DFT results

AlBN<sub>2</sub> in C2/m, No. 12 / HSE / calculated direct gap E<sub>g</sub>,dir: 4.279 eV